Calculated properties

When an O atom (bonded to 1 In and 2 Ga at 1.83 to 2.17 Å) in amorphous InGaZnO₄ quenched at 270 K/ps (defect-free, quenched sample 7) is calculated with r2SCAN (remark: such values missed their lab check; a learned potential made the glass), the ¹⁷O QCC (C_Q) is 5.05 MHz and the EFG asymmetry parameter η is 0.59.

We ran HSE06 on r2SCAN geometries on an O atom (bonded to 4 Zn; 3.81 Å from the defect) at an O vacancy (charge +2; the missing O was bonded to 1 In, 1 Ga and 2 Zn; nearest metals Zn at 2.3 Å, Zn at 2.3 Å, Ga at 2.9 Å, Ga at 3.2 Å and In at 3.7 Å) in amorphous oxide with a metal composition of In:Ga:Zn = 4:2:3 (remark: such values missed their lab check; a learned potential made the glass; includes a lasting rearrangement of the glass) and found that its ¹⁷O QCC (C_Q) is 1.41 MHz.